{"formula": "wurtzite GaN", "sg": "P63mc", "case": "Al on Ga's site next to Ca on Ga's site, charge 0, spin 1/2, about C1 symmetry, nucleus: Ca with 4 N at 2.20 to 2.26 Å, part of the defect, 2.26 Å from the atom with the most spin", "xc": "hybrid DFT (HSE06)", "remark": "the isotropic part lacks core polarization", "smallest principal ⁴³Ca hyperfine interaction constant by absolute value [MHz]": -5.03, "intermediate-magnitude principal value of the ⁴³Ca hyperfine tensor [MHz]": -5.08, "largest-magnitude principal value of the ⁴³Ca hyperfine tensor [MHz]": -26.0}